Computed values

compound & symmetry & theory & remark & highest zone-center phonon frequency [cm⁻¹] \\
\hline
Sn3Ge2Si3 & P3m1 & DFT-r2SCAN & without LO-TO splitting & 371 \\